Relaxed structures from a DFT study of these cases:
- MoCl5 adsorbed on a full inhibitor layer of butanal (bound by butanal → C4H7O* + ½ H2; 6.1 per nm²) on bare Co(0001)
- the reaction MoCl5 → MoCl4* + Cl* at a full inhibitor layer of butanal (bound by butanal → C4H7O* + ½ H2; 6.1 per nm²) on bare Co(0001)
- the reaction [C4H7O]* + MoCl5 → Cl* + [C4H7O]MoCl4* at a full inhibitor layer of butanal (bound by butanal → C4H7O* + ½ H2; 6.1 per nm²) on bare Co(0001)
- MoCl5 adsorbed on a full inhibitor layer of butanal (bound by butanal → C4H7O* + ½ H2; 6.1 per nm²), less one molecule per cell, on bare Co(0001)
- the reaction [C4H7O]* + MoCl5 → Cl* + [C4H7O]MoCl4* at a full inhibitor layer of butanal (bound by butanal → C4H7O* + ½ H2; 6.1 per nm²), less one molecule per cell, on bare Co(0001)
- the reaction MoCl5 → MoCl5* (between the inhibitors) at a full inhibitor layer of butanal (bound by butanal → C4H7O* + ½ H2; 6.1 per nm²), less one molecule per cell, on bare Co(0001)
- the reaction MoCl5 → MoCl4* + Cl* at a full inhibitor layer of butanal (bound by butanal → C4H7O* + ½ H2; 6.1 per nm²), less one molecule per cell, on bare Co(0001)

They can include metastable forms and reference structures, such as a clean host or a free molecule. Learned potentials proposed many of the starting structures, and made any amorphous part.

A slab (C36Cl5Co112H63MoO9, net moment 199.6 μB), relaxed in r2SCAN+rVV10 with the first 56 atoms held:
226
Lattice="13.0347 0 0 -6.5174 11.2884 0 0 0 30" pbc="T T F"
Co 3.724 0.537 6
Co 10.242 0.537 6
Co -0.466 1.344 6
Co 6.052 1.344 6
Co 1.862 2.15 6
Co 8.38 2.15 6
Co 4.19 2.957 6
Co 10.707 2.957 6
Co 0 3.763 6
Co 6.517 3.763 6
Co 2.328 4.569 6
Co 8.845 4.569 6
Co -1.862 5.375 6
Co 4.655 5.375 6
Co 0.465 6.182 6
Co 6.983 6.182 6
Co -3.724 6.988 6
Co 2.793 6.988 6
Co -1.397 7.794 6
Co 5.121 7.794 6
Co 0.931 8.601 6
Co 7.448 8.601 6
Co -3.259 9.407 6
Co 3.259 9.407 6
Co -0.931 10.213 6
Co 5.586 10.213 6
Co -5.121 11.02 6
Co 1.397 11.02 6
Co 5.121 0.269 8.001
Co 11.638 0.269 8.001
Co 0.931 1.075 8.001
Co 7.448 1.075 8.001
Co 3.259 1.881 8.001
Co 9.776 1.881 8.001
Co -0.931 2.688 8.001
Co 5.586 2.688 8.001
Co 1.397 3.494 8.001
Co 7.914 3.494 8.001
Co 3.724 4.3 8.001
Co 10.242 4.3 8.001
Co -0.465 5.107 8.001
Co 6.052 5.107 8.001
Co 1.862 5.913 8.001
Co 8.38 5.913 8.001
Co -2.328 6.719 8.001
Co 4.19 6.719 8.001
Co 0 7.526 8.001
Co 6.517 7.526 8.001
Co -4.19 8.332 8.001
Co 2.328 8.332 8.001
Co -1.862 9.138 8.001
Co 4.655 9.138 8.001
Co 0.466 9.945 8.001
Co 6.983 9.945 8.001
Co -3.724 10.751 8.001
Co 2.793 10.751 8.001
Co 10.246 0.521 10.031
Co 6.04 1.337 10.017
Co 1.883 2.163 10.048
Co 10.719 2.956 10.046
Co 4.65 5.367 10.017
Co -1.397 7.791 10.012
Co -3.244 9.389 10.041
Co 5.581 10.211 10.007
Co -5.103 11.02 10.021
Co 3.735 0.541 10.064
Co -0.466 1.335 10.055
Co 8.383 2.18 10.055
Co 4.2 2.972 10.076
Co 0.016 3.757 10.055
Co 6.533 3.776 10.084
Co 2.342 4.594 10.123
Co 8.862 4.576 10.064
Co -1.839 5.383 10.074
Co 0.484 6.193 10.1
Co 7.005 6.187 10.061
Co -3.705 6.997 10.095
Co 2.802 6.986 10.065
Co 5.144 7.795 10.063
Co 0.942 8.606 10.058
Co 7.454 8.599 10.071
Co 3.269 9.415 10.084
Co -0.917 10.207 10.076
Co 1.401 11.022 10.07
Co 0.935 1.068 11.918
Co 7.45 1.084 11.945
Co 9.78 1.851 11.927
Co -3.724 10.735 11.933
Co 11.641 0.224 12.001
Co 5.627 2.636 12.001
Co -0.931 2.652 12.026
Co 1.405 3.473 12.019
Co 10.324 4.242 12.025
Co -0.433 5.054 12.035
Co 6.012 5.135 11.999
Co 8.377 5.905 12.005
Co 4.257 6.673 12.006
Co -0.053 7.556 11.997
Co -4.21 8.329 12.037
Co 2.322 8.332 11.987
Co -1.878 9.103 12.006
Co 4.669 9.1 12.042
Co 0.483 9.919 12.048
Co 6.974 9.982 11.952
Co 5.13 0.239 12.053
Co 3.337 1.837 12.053
Co 7.903 3.462 12.092
Co 3.738 4.241 12.093
Co -2.33 6.665 12.077
Co 6.538 7.5 12.065
Co 2.799 10.747 12.067
Co 1.854 5.888 12.153
C 8.201 0.503 13.571
C 2.842 3.56 13.625
O 9.178 4.772 13.639
C -3.179 5.904 13.591
C 3.909 8.321 13.57
C 7.566 9.429 13.626
O 2.194 2.409 13.656
C 6.321 4.493 13.706
C 0.282 6.976 13.728
O 3.126 7.269 13.653
C -0.965 1.969 13.769
O 6.536 3.226 13.775
O 0.507 5.708 13.812
O 7.579 8.142 13.773
O 1.543 10.509 13.766
C -1.706 10.846 13.769
O 11.834 0.747 13.957
O -2.043 9.647 13.962
H 9.224 2.188 14.364
H -4.586 11.128 14.542
H 5.588 1.296 14.731
C 8.603 1.358 14.738
H -0.132 3.693 14.695
H 0.896 8.711 14.745
H 4.779 9.92 14.668
H 3.437 5.211 14.832
H 6.904 6.212 14.77
H -2.536 7.56 14.757
C -5.211 10.275 14.843
C -3.036 6.604 14.913
C 4.171 9.036 14.865
C 4.982 0.425 14.986
C -0.736 2.83 14.978
C 2.932 4.251 14.957
C 6.408 5.263 14.99
C 0.385 7.777 14.991
H 7.685 1.866 15.06
H -6.179 10.743 15.074
H 3.975 0.82 15.188
H -1.727 3.242 15.212
H 1.899 4.487 15.243
H 5.379 5.551 15.239
H 8.976 6.843 15.232
H -0.634 8.105 15.233
H 3.185 9.401 15.182
H 10.223 0.27 15.63
H 4.582 3.113 15.743
H -1.346 5.504 15.664
H 5.768 7.845 15.668
H -3.67 9.154 15.824
C 9.271 0.701 15.936
H 0.828 1.713 15.915
H 8.059 4.212 15.861
H 2.028 6.733 15.879
C -2.339 5.799 16.01
C 4.794 8.216 15.993
H -0.022 10.559 15.976
C 3.586 3.425 16.064
C -4.644 9.579 16.075
C -0.151 2.116 16.192
H 3.004 2.512 16.219
C 7.071 4.56 16.171
H 10.138 4.877 16.197
C 1.051 7.107 16.189
H 4.17 7.341 16.202
C -0.997 10.992 16.219
H 2.133 11.175 16.321
H 7.744 8.743 16.353
H 12.256 1.262 16.462
H 6.505 3.668 16.45
H 0.473 6.238 16.512
H -1.655 10.153 16.466
H 9.968 2.64 16.636
H 2.637 0.109 16.984
C 9.495 1.735 17.026
H 1.805 8.955 17.041
H 5.547 9.958 17.043
H 0.577 3.938 17.113
H 7.742 6.396 17.111
H -1.73 7.557 17.128
H 6.31 1.484 17.177
H 4.196 5.158 17.216
C 4.952 9.064 17.249
C -4.506 10.54 17.248
C -2.23 6.601 17.3
C 1.219 8.084 17.345
C 5.647 0.645 17.405
C -0.018 3.059 17.378
C 3.675 4.209 17.365
C 7.192 5.488 17.372
H 8.553 2.043 17.485
H 3.99 9.4 17.641
H -5.474 10.928 17.571
H 4.679 1.063 17.692
H -0.994 3.406 17.722
H 6.211 5.797 17.74
H -3.214 6.814 17.72
H 0.258 8.456 17.709
H 10.16 1.342 17.797
H 2.683 4.439 17.759
H 5.457 8.51 18.043
H 4.221 3.651 18.129
H -1.662 6.055 18.055
H -4.044 10.049 18.106
H 0.461 2.567 18.226
H 7.713 4.997 18.196
H 1.734 7.62 18.188
H 6.064 0.142 18.277
Cl 2.053 10.97 19.547
Cl 9.955 3.728 19.644
Cl 7.038 2.475 20.113
Cl 11.465 0.927 20.226
Mo 9.242 1.692 20.427
Cl 9.175 1.664 22.635

A slab (C36Cl5Co112H63MoO9, net moment 199.6 μB), relaxed in r2SCAN+rVV10 with the first 56 atoms held:
226
Lattice="13.0347 0 0 -6.5174 11.2884 0 0 0 30" pbc="T T F"
Co 3.724 0.537 6
Co 10.242 0.537 6
Co -0.466 1.344 6
Co 6.052 1.344 6
Co 1.862 2.15 6
Co 8.38 2.15 6
Co 4.19 2.957 6
Co 10.707 2.957 6
Co 0 3.763 6
Co 6.517 3.763 6
Co 2.328 4.569 6
Co 8.845 4.569 6
Co -1.862 5.375 6
Co 4.655 5.375 6
Co 0.465 6.182 6
Co 6.983 6.182 6
Co -3.724 6.988 6
Co 2.793 6.988 6
Co -1.397 7.794 6
Co 5.121 7.794 6
Co 0.931 8.601 6
Co 7.448 8.601 6
Co -3.259 9.407 6
Co 3.259 9.407 6
Co -0.931 10.213 6
Co 5.586 10.213 6
Co -5.121 11.02 6
Co 1.397 11.02 6
Co 5.121 0.269 8.001
Co 11.638 0.269 8.001
Co 0.931 1.075 8.001
Co 7.448 1.075 8.001
Co 3.259 1.881 8.001
Co 9.776 1.881 8.001
Co -0.931 2.688 8.001
Co 5.586 2.688 8.001
Co 1.397 3.494 8.001
Co 7.914 3.494 8.001
Co 3.724 4.3 8.001
Co 10.242 4.3 8.001
Co -0.465 5.107 8.001
Co 6.052 5.107 8.001
Co 1.862 5.913 8.001
Co 8.38 5.913 8.001
Co -2.328 6.719 8.001
Co 4.19 6.719 8.001
Co 0 7.526 8.001
Co 6.517 7.526 8.001
Co -4.19 8.332 8.001
Co 2.328 8.332 8.001
Co -1.862 9.138 8.001
Co 4.655 9.138 8.001
Co 0.466 9.945 8.001
Co 6.983 9.945 8.001
Co -3.724 10.751 8.001
Co 2.793 10.751 8.001
Co 10.247 0.521 10.031
Co 6.04 1.335 10.015
Co 1.883 2.163 10.048
Co 10.719 2.956 10.046
Co 4.65 5.368 10.017
Co -1.396 7.792 10.013
Co -3.245 9.391 10.041
Co 5.58 10.213 10.007
Co -5.103 11.021 10.021
Co 3.734 0.542 10.064
Co -0.467 1.336 10.055
Co 8.382 2.18 10.055
Co 4.2 2.972 10.076
Co 0.016 3.757 10.056
Co 6.534 3.776 10.084
Co 2.342 4.594 10.122
Co 8.861 4.574 10.066
Co -1.839 5.383 10.074
Co 0.484 6.193 10.1
Co 7.005 6.188 10.059
Co -3.705 6.997 10.095
Co 2.802 6.985 10.064
Co 5.143 7.796 10.063
Co 0.941 8.606 10.057
Co 7.453 8.601 10.072
Co 3.268 9.415 10.082
Co -0.917 10.207 10.077
Co 1.4 11.022 10.071
Co 0.935 1.068 11.917
Co 7.449 1.085 11.945
Co 9.778 1.85 11.927
Co -3.724 10.737 11.934
Co 11.64 0.222 12.002
Co 5.629 2.637 11.999
Co -0.931 2.651 12.027
Co 1.405 3.472 12.019
Co 10.326 4.241 12.026
Co -0.432 5.054 12.035
Co 6.011 5.136 11.999
Co 8.375 5.908 12.002
Co 4.257 6.674 12.006
Co -0.053 7.557 11.996
Co -4.212 8.332 12.034
Co 2.321 8.331 11.985
Co -1.88 9.102 12.006
Co 4.667 9.101 12.041
Co 6.972 9.983 11.953
Co 5.129 0.24 12.053
Co 3.337 1.839 12.053
Co 7.905 3.464 12.096
Co 3.738 4.242 12.094
Co -2.331 6.664 12.08
Co 6.537 7.501 12.064
Co 0.479 9.919 12.05
Co 2.795 10.746 12.067
Co 1.854 5.888 12.153
C 8.201 0.508 13.571
C 2.842 3.565 13.626
O 9.167 4.766 13.636
C -3.184 5.895 13.588
C 3.907 8.322 13.569
C 7.563 9.427 13.628
O 2.193 2.414 13.655
C 6.318 4.491 13.705
C 0.282 6.977 13.728
O 3.124 7.269 13.652
C -0.964 1.97 13.771
O 6.529 3.224 13.777
O 0.507 5.71 13.813
O 7.575 8.141 13.774
O 1.54 10.515 13.766
C -1.709 10.846 13.768
O 11.833 0.749 13.961
O -2.046 9.646 13.961
H 9.227 2.191 14.365
H -4.593 11.127 14.545
H 5.586 1.295 14.731
C 8.604 1.363 14.739
H -0.127 3.693 14.697
H 0.896 8.713 14.743
H 4.771 9.923 14.668
H 3.439 5.213 14.835
H 6.904 6.211 14.768
H -2.533 7.55 14.751
C -5.215 10.272 14.845
C -3.037 6.596 14.909
C 4.168 9.036 14.865
C 4.978 0.425 14.986
C -0.732 2.831 14.981
C 2.931 4.255 14.958
C 6.406 5.263 14.988
C 0.384 7.78 14.99
H 7.687 1.874 15.059
H -6.184 10.737 15.079
H 3.972 0.821 15.187
H -1.723 3.245 15.215
H 1.899 4.494 15.242
H 5.378 5.553 15.236
H 8.977 6.84 15.228
H -0.635 8.107 15.232
H 3.182 9.394 15.186
H 10.219 0.269 15.632
H 4.576 3.11 15.746
H -1.347 5.497 15.663
H 5.775 7.853 15.661
H -3.67 9.152 15.821
C 9.268 0.703 15.937
H 0.828 1.709 15.918
H 8.053 4.209 15.862
H 2.029 6.739 15.881
C -2.341 5.793 16.008
C 4.8 8.216 15.989
H -0.027 10.556 15.975
C 3.581 3.427 16.066
C -4.643 9.575 16.075
C -0.149 2.115 16.195
H 2.995 2.516 16.221
C 7.066 4.56 16.171
H 10.135 4.871 16.196
C 1.05 7.11 16.189
H 4.181 7.337 16.197
C -1.001 10.99 16.218
H 2.126 11.179 16.321
H 7.746 8.738 16.354
H 12.255 1.263 16.464
H 6.496 3.67 16.451
H 0.474 6.239 16.509
H -1.66 10.153 16.466
H 9.973 2.637 16.639
H 2.637 0.105 16.985
C 9.495 1.735 17.028
H 1.798 8.959 17.046
H 5.542 9.962 17.042
H 0.582 3.935 17.117
H 7.742 6.395 17.108
H -1.733 7.552 17.125
H 6.309 1.482 17.175
H 4.2 5.156 17.218
C 4.956 9.062 17.247
C -4.504 10.535 17.249
C -2.233 6.596 17.297
C 1.213 8.087 17.347
C 5.645 0.644 17.404
C -0.014 3.057 17.381
C 3.672 4.211 17.367
C 7.189 5.489 17.371
H 8.553 2.047 17.486
H 3.992 9.388 17.643
H -5.472 10.921 17.575
H 4.678 1.064 17.691
H -0.99 3.405 17.726
H 6.209 5.802 17.737
H -3.217 6.808 17.717
H 0.251 8.455 17.709
H 10.156 1.339 17.8
H 2.681 4.448 17.758
H 5.467 8.509 18.037
H 4.213 3.65 18.132
H -1.665 6.05 18.052
H -4.04 10.043 18.106
H 0.464 2.563 18.228
H 7.707 4.998 18.196
H 1.727 7.622 18.19
H 6.062 0.142 18.276
Cl 9.951 3.732 19.643
Cl 2.044 10.975 19.551
Cl 7.031 2.484 20.106
Cl 11.455 0.93 20.233
Mo 9.233 1.699 20.428
Cl 9.161 1.675 22.636

A slab (C36Co112H63O9, net moment 198 μB), relaxed in r2SCAN+rVV10 with the first 56 atoms held:
220
Lattice="13.0347 0 0 -6.5174 11.2884 0 0 0 25" pbc="T T F"
Co 3.724 0.537 6
Co 10.242 0.537 6
Co -0.466 1.344 6
Co 6.052 1.344 6
Co 1.862 2.15 6
Co 8.38 2.15 6
Co 4.19 2.957 6
Co 10.707 2.957 6
Co 0 3.763 6
Co 6.517 3.763 6
Co 2.328 4.569 6
Co 8.845 4.569 6
Co -1.862 5.375 6
Co 4.655 5.375 6
Co 0.465 6.182 6
Co 6.983 6.182 6
Co -3.724 6.988 6
Co 2.793 6.988 6
Co -1.397 7.794 6
Co 5.121 7.794 6
Co 0.931 8.601 6
Co 7.448 8.601 6
Co -3.259 9.407 6
Co 3.259 9.407 6
Co -0.931 10.213 6
Co 5.586 10.213 6
Co -5.121 11.02 6
Co 1.397 11.02 6
Co 5.121 0.269 8.001
Co 11.638 0.269 8.001
Co 0.931 1.075 8.001
Co 7.448 1.075 8.001
Co 3.259 1.881 8.001
Co 9.776 1.881 8.001
Co -0.931 2.688 8.001
Co 5.586 2.688 8.001
Co 1.397 3.494 8.001
Co 7.914 3.494 8.001
Co 3.724 4.3 8.001
Co 10.242 4.3 8.001
Co -0.465 5.107 8.001
Co 6.052 5.107 8.001
Co 1.862 5.913 8.001
Co 8.38 5.913 8.001
Co -2.328 6.719 8.001
Co 4.19 6.719 8.001
Co 0 7.526 8.001
Co 6.517 7.526 8.001
Co -4.19 8.332 8.001
Co 2.328 8.332 8.001
Co -1.862 9.138 8.001
Co 4.655 9.138 8.001
Co 0.466 9.945 8.001
Co 6.983 9.945 8.001
Co -3.724 10.751 8.001
Co 2.793 10.751 8.001
Co -0.457 1.331 10.033
Co 1.893 2.154 10.029
Co 0.019 3.753 10.036
Co 4.661 5.386 9.986
Co -1.403 7.785 10.006
Co -3.244 9.392 10.029
Co 5.576 10.21 9.995
Co -5.097 11.016 10.018
Co 3.747 0.54 10.081
Co 10.247 0.537 10.073
Co 6.036 1.347 10.083
Co 8.396 2.158 10.091
Co 4.211 2.965 10.104
Co 10.713 2.95 10.087
Co 6.513 3.759 10.106
Co 2.329 4.585 10.052
Co 8.857 4.564 10.081
Co -1.843 5.361 10.067
Co 0.467 6.192 10.065
Co 7.005 6.183 10.056
Co -3.708 6.993 10.083
Co 2.804 6.989 10.072
Co 5.138 7.795 10.067
Co 0.941 8.603 10.055
Co 7.453 8.602 10.068
Co 3.262 9.417 10.083
Co -0.92 10.213 10.084
Co 1.393 11.036 10.088
Co 0.941 1.071 11.914
Co -3.736 10.744 11.937
Co 11.666 0.24 12.006
Co 7.442 1.071 12.029
Co 3.259 1.827 12.047
Co -0.877 2.656 11.998
Co 1.439 3.443 11.971
Co 3.708 4.373 11.978
Co -0.418 5.045 12.011
Co 5.982 5.159 11.981
Co 1.838 5.87 12.021
Co 8.357 5.908 11.998
Co -2.326 6.655 12.042
Co -0.044 7.544 11.982
Co -4.198 8.329 12.017
Co 2.33 8.315 12.014
Co -1.884 9.074 11.983
Co 4.68 9.13 12.022
Co 0.491 9.903 12.041
Co 6.962 9.998 11.965
Co 2.781 10.703 12.036
Co 5.115 0.178 12.121
Co 9.812 1.868 12.085
Co 7.896 3.439 12.064
Co 10.304 4.271 12.086
Co 4.221 6.723 12.053
Co 6.541 7.504 12.055
Co 5.608 2.613 12.192
C 11.392 2.182 13.618
C 3.318 3.479 13.587
C -3.016 5.868 13.616
C 4.145 8.393 13.647
C -5.413 9.39 13.582
C 7.984 0.453 13.71
O 10.897 0.972 13.735
O 4.169 2.494 13.711
C 6.272 4.639 13.725
O 9.091 4.939 13.665
C 0.359 6.957 13.682
O 3.229 7.469 13.743
O 6.73 3.448 13.838
O 0.564 5.681 13.756
O 7.671 8.097 13.753
O 1.607 10.456 13.806
C -1.768 10.695 13.817
O -2.083 9.479 13.964
H -4.472 11.035 14.547
H 8.748 2.152 14.728
H -0.982 3.883 14.717
H 1.537 3.881 14.709
H 1.148 8.54 14.828
C -5.187 10.244 14.807
H 5.432 1.1 14.94
C -1.481 2.931 14.915
C 2.621 3.889 14.864
H 6.668 6.319 14.908
H -2.438 7.46 14.887
H 4.847 9.977 14.858
C 8.208 1.237 14.984
H 2.85 4.956 14.984
C 6.057 5.411 15
H 5.021 5.773 14.993
C -2.561 6.377 14.96
C 0.441 7.719 14.974
H 5.719 8.475 15.037
C 4.711 8.895 14.954
H -6.129 10.785 14.97
C 4.858 0.193 15.107
H -1.557 5.971 15.121
H -0.524 8.221 15.094
H 3.841 0.543 15.32
H 7.228 1.61 15.299
H 10.555 3.163 15.309
H 0.288 1.879 15.511
H 9.853 0.129 15.783
C -0.686 2.13 15.946
H 8.584 6.432 15.95
H -3.781 9.065 15.904
H 4.03 2.738 16.013
H -0.131 10.305 16.041
C 8.887 0.499 16.129
H 11.841 1.181 16.141
C 3.01 3.108 16.12
C -3.459 6.013 16.132
H 1.821 6.522 16.095
H 2.889 8.935 16.07
C -4.767 9.506 16.07
H 2.379 2.217 16.208
H 7.386 4.239 16.21
H 9.449 4.928 16.177
C 0.803 6.9 16.207
C 3.904 8.554 16.196
H 7.585 8.669 16.249
C 6.385 4.669 16.291
H 0.163 6.014 16.266
H 3.815 7.468 16.292
C -1.122 10.69 16.292
H 5.704 3.823 16.411
H 1.784 10.909 16.411
H -1.753 9.816 16.473
H -0.06 3.889 17.032
H 9.635 2.303 17.074
H -4.089 11.282 17.115
C -0.503 2.912 17.237
C 9.068 1.407 17.338
H 3.592 4.804 17.323
C -4.753 10.43 17.279
H 6.047 1.175 17.355
C 2.91 3.952 17.383
H 7.028 6.4 17.435
H -2.775 7.608 17.437
H 4.636 10.225 17.369
C 5.471 0.266 17.543
H 1.907 4.351 17.533
C 6.301 5.587 17.505
C -2.904 6.522 17.453
C 0.678 7.703 17.495
H 1.312 8.593 17.476
C 4.535 9.139 17.451
H -5.752 10.827 17.477
H 5.314 6.047 17.593
H 5.534 8.728 17.619
H 8.107 1.74 17.736
H -1.46 3.086 17.735
H -1.928 6.079 17.666
H -0.349 8.04 17.651
H 4.476 0.576 17.871
H 0.151 2.389 17.937
H 9.604 0.9 18.145
H -4.413 9.912 18.178
H 3.178 3.374 18.27
H -3.569 6.278 18.284
H 3.934 8.927 18.338
H 6.497 5.044 18.431
H 0.97 7.107 18.362
H -0.571 11.021 18.37

A slab (C36Cl5Co112H63MoO9, net moment 199.9 μB), relaxed in r2SCAN+rVV10 with the first 56 atoms held:
226
Lattice="13.0347 0 0 -6.5174 11.2884 0 0 0 30" pbc="T T F"
Co 3.724 0.537 6
Co 10.242 0.537 6
Co -0.466 1.344 6
Co 6.052 1.344 6
Co 1.862 2.15 6
Co 8.38 2.15 6
Co 4.19 2.957 6
Co 10.707 2.957 6
Co 0 3.763 6
Co 6.517 3.763 6
Co 2.328 4.569 6
Co 8.845 4.569 6
Co -1.862 5.375 6
Co 4.655 5.375 6
Co 0.465 6.182 6
Co 6.983 6.182 6
Co -3.724 6.988 6
Co 2.793 6.988 6
Co -1.397 7.794 6
Co 5.121 7.794 6
Co 0.931 8.601 6
Co 7.448 8.601 6
Co -3.259 9.407 6
Co 3.259 9.407 6
Co -0.931 10.213 6
Co 5.586 10.213 6
Co -5.121 11.02 6
Co 1.397 11.02 6
Co 5.121 0.269 8.001
Co 11.638 0.269 8.001
Co 0.931 1.075 8.001
Co 7.448 1.075 8.001
Co 3.259 1.881 8.001
Co 9.776 1.881 8.001
Co -0.931 2.688 8.001
Co 5.586 2.688 8.001
Co 1.397 3.494 8.001
Co 7.914 3.494 8.001
Co 3.724 4.3 8.001
Co 10.242 4.3 8.001
Co -0.465 5.107 8.001
Co 6.052 5.107 8.001
Co 1.862 5.913 8.001
Co 8.38 5.913 8.001
Co -2.328 6.719 8.001
Co 4.19 6.719 8.001
Co 0 7.526 8.001
Co 6.517 7.526 8.001
Co -4.19 8.332 8.001
Co 2.328 8.332 8.001
Co -1.862 9.138 8.001
Co 4.655 9.138 8.001
Co 0.466 9.945 8.001
Co 6.983 9.945 8.001
Co -3.724 10.751 8.001
Co 2.793 10.751 8.001
Co 1.884 2.144 10.023
Co 8.388 2.15 10.048
Co 2.334 4.572 10.036
Co 4.669 5.386 9.973
Co 2.806 6.971 10.035
Co -1.398 7.787 10.001
Co 0.941 8.611 10.04
Co -3.242 9.383 10.029
Co 5.565 10.212 10.011
Co -5.108 11.012 10.013
Co 3.746 0.534 10.073
Co 10.229 0.556 10.103
Co -0.468 1.319 10.068
Co 6.039 1.343 10.085
Co 4.211 2.973 10.091
Co 10.722 2.953 10.088
Co -0.003 3.752 10.081
Co 6.507 3.761 10.09
Co 8.855 4.565 10.075
Co -1.853 5.376 10.064
Co 0.468 6.177 10.061
Co 7 6.18 10.067
Co -3.721 6.993 10.095
Co 5.133 7.794 10.085
Co 7.451 8.595 10.075
Co 3.275 9.423 10.083
Co -0.922 10.217 10.088
Co 1.397 11.028 10.078
Co 0.975 1.066 11.941
Co 1.448 3.473 11.94
Co 2.333 8.29 11.92
Co 6.958 9.989 11.948
Co -3.727 10.733 11.926
Co 11.623 0.193 12.019
Co 7.473 1.076 12.009
Co 3.323 1.84 11.997
Co 7.911 3.431 11.994
Co 3.734 4.381 11.974
Co -0.452 5.077 12.02
Co 6.002 5.157 11.984
Co 1.829 5.888 12.021
Co 8.376 5.901 12.032
Co -2.311 6.701 12.028
Co 4.176 6.699 12.003
Co -0.015 7.548 11.966
Co -4.198 8.331 12.043
Co -1.867 9.08 11.992
Co 0.496 9.905 12.031
Co 5.126 0.181 12.131
Co 9.811 1.921 12.094
Co -0.9 2.631 12.075
Co 10.284 4.311 12.059
Co 6.543 7.511 12.062
Co 4.671 9.088 12.096
Co 2.816 10.683 12.083
Co 5.627 2.605 12.174
C 0.571 6.924 13.625
C 7.585 9.419 13.595
C 7.952 0.453 13.701
C 10.866 1.837 13.738
O 4.154 2.522 13.731
C 3.621 3.695 13.691
C 6.479 4.654 13.699
O 9.229 5.064 13.721
O 0.566 5.628 13.737
C -2.88 5.977 13.654
Cl 0.795 2.372 13.833
O 6.802 3.41 13.756
O 7.628 8.138 13.791
C 4.315 8.371 13.812
O 1.596 10.452 13.754
C -1.776 10.725 13.838
O 11.243 0.633 13.942
O 3.928 7.176 13.952
O -2.024 9.491 13.96
H -1.563 3.684 14.544
H -4.453 11.06 14.472
H 1.658 8.405 14.68
H 2.149 4.66 14.847
H -1.986 7.482 14.848
C -5.217 10.33 14.768
H 8.401 2.175 14.85
C 10.971 2.786 14.926
H 7.218 6.192 14.916
C 0.823 7.725 14.873
H -6.12 10.951 14.851
H 5.253 1.159 15.009
C 8.03 1.169 15.021
C 3.15 4.252 15.001
C 6.468 5.4 14.996
H 5.52 5.943 15.048
C -2.321 6.451 14.969
H -0.037 8.4 14.973
H 5.208 9.936 14.965
C 4.752 0.206 15.141
H -1.416 5.854 15.138
C 4.447 9.167 15.082
H 3.506 9.727 15.141
H 9.969 3.141 15.19
H 3.769 5.136 15.195
H 3.707 0.48 15.331
H 6.994 1.336 15.332
H -0.584 1.512 15.839
H 9.83 0.351 15.856
H 8.851 6.852 15.946
H 2.42 2.517 16.036
H -3.893 9.211 16.025
C 8.786 0.473 16.146
H 7.686 4.062 16.15
H 2.018 6.422 16.078
C -4.874 9.687 16.101
H -0.165 10.453 16.117
C -1.307 2.267 16.151
H 4.137 2.772 16.221
C 3.178 3.292 16.188
H 0.095 3.912 16.175
C 6.706 4.541 16.233
C -3.252 6.327 16.17
C 1.066 6.948 16.159
H 5.978 3.724 16.254
H 9.522 5.278 16.335
H 0.303 6.176 16.288
H 5.598 7.8 16.271
C 4.655 8.347 16.35
H 7.448 8.888 16.322
C -1.205 10.717 16.325
H 1.872 10.753 16.294
H 3.87 7.59 16.434
H -1.741 9.772 16.428
H 11.055 1.769 16.847
C -0.589 3.403 16.86
H 2.316 0.257 17
H -1.296 4.149 17.237
C -4.888 10.725 17.216
H 9.026 2.297 17.298
H -2.36 7.962 17.28
H 1.824 8.654 17.265
H -5.879 11.169 17.331
C 8.694 1.266 17.441
C -2.624 6.912 17.426
C 1.082 7.86 17.377
H 5.645 1.228 17.495
C 2.937 4.006 17.511
H 1.97 4.51 17.529
C 6.623 5.344 17.523
H 0.11 8.335 17.527
H 5.447 9.994 17.522
C 5.221 0.228 17.619
H 5.646 5.82 17.631
H 7.375 6.136 17.55
C 4.672 9.228 17.591
H 0.004 3.037 17.701
H 3.706 4.76 17.696
H -1.71 6.381 17.708
H 3.72 9.747 17.725
H 7.673 1.307 17.818
H 4.186 0.356 17.936
H 9.32 0.829 18.223
H -4.603 10.292 18.177
H 2.956 3.303 18.347
H -3.307 6.854 18.275
H 1.324 7.303 18.284
H 6.781 4.707 18.395
H -0.757 11.024 18.43
H 4.861 8.643 18.493
Cl 9.657 4.073 19.497
Cl 12.059 1.201 19.766
Cl 0.057 4.955 20.103
Mo -1.47 3.315 20.436
Cl 11.202 3.113 22.638
